Calculated properties

Q: What does r2SCAN-L give for HfNiGa (P-62m)?
A: The DOS within ~0.4 eV of E_F is 0.390 states/eV per atom.

Q: What does PBEsol give for Co substituting for Ta in TaCr2 (Fd-3m) (1 in 8)?
A: The DOS within ~0.4 eV of E_F is 1.030 states/eV per atom, the DOS spin polarization near E_F is -6.68 %, the total magnetization of the cell is 1.915 μ_B and the max. atomic spin moment m_s is 1.185 μ_B.